{"compound": "rhombohedral ordered Cs0.5Na0.5F", "space_group": "No. 166", "system": "+1% biaxial strain in the (0001) plane", "method": "revPBE", "remark": "doubtful", "hole mass (harmonic mean over directions) [m_e]": 3.211}
{"compound": "orthorhombic Cd2 O8 S1 Se1", "space_group": "No. 38", "system": "+0.8% biaxial strain in the (001) plane", "method": "GLLB-SC", "hole mass (harmonic mean over directions) [m_e]": 2.323}